{"compound": "amorphous In-Ga-Zn-O (In:Ga:Zn = 3:1:1)", "system": "O atom (bonded to 1 In, 1 Ga and 1 Zn; to 3 In and 1 Ga without the defect; 3.30 Å from the defect) at interstitial H (charge -1; as a hydroxyl; nearest metals Ga at 2.4 Å, Ga at 2.4 Å, In at 3.0 Å, In at 3.0 Å and Zn at 3.3 Å)", "method": "HSE06 on r2SCAN geometries", "remark": "such values missed their lab check; a learned potential made the glass; metals trap two of the electrons, and in HSE06 such forms are almost never as stable as charge +1; includes a lasting rearrangement of the glass", "quadrupole coupling C_Q of ¹⁷O [MHz]": 5.76}
{"compound": "amorphous In-Ga-Zn-O (In:Ga:Zn = 10:1:1)", "system": "O atom (of a hydroxyl; neighbours Zn at 2.00 Å (which has 5 O), In at 2.24 Å (6 O), In at 2.32 Å (6 O); H at 0.990 Å; 0.99 Å from the defect) at interstitial H (charge +1; as a hydroxyl; nearest metals Zn at 2.5 Å, In at 2.8 Å, In at 2.9 Å, In at 3.0 Å and In at 3.0 Å)", "method": "LAK ΔSCF on r2SCAN geometries", "remark": "a learned potential made the glass; the structure isn't a minimum in HSE06; includes a lasting rearrangement of the glass; without the cell's charged background, about 0.2 eV higher per unit of positive charge", "core-level O 1s binding-energy shift (relative to its element's mean in the defect-free film) [eV]": 1.46}
{"compound": "gas-phase dissociation TaCl3(OMe) → TaCl2(OMe) + Cl", "method": "CCSD(T)//ωB97X-D3(BJ)", "remark": "not checked against measurements", "bond dissociation energy at 0 K [eV]": 4.18}
{"compound": "antipolar Pbca Hf0.5Zr0.5O2 co-doped with 3.12% Sc on the cation sublattice and 1.56% F on the anion sublattice", "system": "relaxed lattice parameters and positions (zero stress), one Zr16Hf15ScO63F SQS, no configurational averaging", "method": "DFT-r2SCAN", "remark": "not checked against measurements", "shortest edge of the pseudocubic cell [Å]": 5.026, "middle edge of the pseudocubic cell [Å]": 5.083, "longest edge of the pseudocubic cell [Å]": 5.248}
{"compound": "bare (111)-oriented iridium surface", "system": "O atom (in C2CoNO3; bonded to C; O-C 1.14 Å) of reacted Co(CO)3(NO) (split into C2CoNO3 (on Ir) and CO (on Ir)), coverage 0.98 × 10¹⁴ cm⁻²", "method": "r2SCAN ΔSCF on r2SCAN+rVV10 geometries", "remark": "not checked against measurements; other products may be lower", "initial-state part of the O 1s shift (relative to O bonded to C in gaseous Co(CO)3(NO), after adding the adsorbate-free surface's work function) [eV]": 0.18}
{"compound": "hexagonal La2O3", "space_group": "P-3m1, trigonal", "system": "N–Y defect pair (NO–YLa), charge 0, spin 1/2, on the O site with 6 La at a mean 2.73 Å, about Cs symmetry, nucleus: La with 6 O at 2.35 to 2.73 Å and 1 N at 2.87 Å, 2.87 Å from the atom with the most spin", "method": "r2SCAN on HSE06 geometries", "remark": "the isotropic part lacks core polarization", "isotropic ¹³⁹La hyperfine coupling a [MHz]": -15.3, "axial ¹³⁹La hyperfine coupling b (A∥ = a + 2b) [MHz]": 2.77}
{"compound": "MgO", "system": "Na–Na defect pair (NaMg–NaMg), charge 0, spin 1, about D2h symmetry, nucleus: Mg with 6 O at 2.07 to 2.20 Å, 4.5 Å from the atom with the most spin, mean of 4 alike", "method": "PBEsol on HSE06 geometries", "remark": "HSE06, which gave the structure, may spread the hole too far; not a gapped ground state in this method", "quadrupole coupling eQVzz/h of ²⁵Mg [MHz]": 2.37, "net spin on the atom (in its Voronoi cell) [electrons]": 0.001}
{"compound": "amorphous In-Ga-Zn-O (In:Ga:Zn = 3:2:1)", "system": "O atom (bonded to 2 In and 1 Ga; 2.81 Å from the defect) at interstitial H (charge -1; as a hydroxyl; nearest metals Ga at 2.5 Å, In at 2.7 Å, In at 2.9 Å, In at 2.9 Å and In at 3.0 Å)", "method": "LAK on r2SCAN geometries", "remark": "such values missed their lab check; a learned potential made the glass; it may ionize in a larger cell; metals trap two of the electrons, and in HSE06 such forms are almost never as stable as charge +1; includes a lasting rearrangement of the glass", "quadrupole coupling C_Q of ¹⁷O [MHz]": 5.05}
{"compound": "interfacial N dangling bond backed by three Ga, with F added, in SiO2 on the polar faces of Al0.25Ga0.75N", "system": "N-face Al0.25Ga0.75N(000-1)/SiO2, interface no. 2, 1.1 Å on the Al0.25Ga0.75N side", "method": "HISS", "remark": "one site in one model; shallow levels aren't counted; a lower structure may be missing; the passivant doesn't stay bonded at the defect; the defect moves or rebonds away from this site; the carrier is trapped on other atoms nearby", "stable charge with the Fermi level at the VBM of Al0.25Ga0.75N [e]": 2, "stable charge with the Fermi level at the CBM of Al0.25Ga0.75N [e]": -2}
{"compound": "the reaction Ru(Me-amd)2(CO)2(g) + 1/2 CH3OH(g) → Ru(s) + 4 HCN(g) + 5/2 CO(g) + 4 CH4(g)", "system": "Me-amd: N,N'-dimethylacetamidinate", "method": "rev-vdW-DF2", "remark": "this method missed its lab check, putting depositions too far uphill", "electronic reaction energy [eV]": 5.99, "reaction free energy with each gas at 1 bar (200 °C) [eV]": -1.07, "reaction free energy with each gas at 1 bar (300 °C) [eV]": -2.36, "reaction free energy with each gas at 1 bar (400 °C) [eV]": -3.65}
{"compound": "a-SiO2 terminated by OH at an areal density of 4.1 nm⁻²", "system": "band of the Si-O stretch of O bonded to C and Si (mixed with the C-C stretch of CH3 bonded to C; one mode per cell) at the reacting site after the step O-H* + SiMe3(OEt) → O-SiMe2(OEt)* + CH4, lateral cell size 1.5 nm²", "method": "rev-vdW-DF2", "remark": "one small patch, and a learned potential made the glass; the product may have lower forms", "mean length of the stretching bonds [Å]": 1.680}
{"compound": "Si", "system": "S substitutional (SSi), charge +1, spin 1/2, about Td symmetry, nucleus: Si with 3 Si at 2.34 Å and 1 S at 2.44 Å, with the most spin, mean of 4 alike", "method": "DFT-HSE06", "net spin on the atom (in its Voronoi cell) [electrons]": 0.112, "net s spin on the atom (in its PAW sphere) [electrons]": 0.004, "net p spin on the atom (in its PAW sphere) [electrons]": 0.037}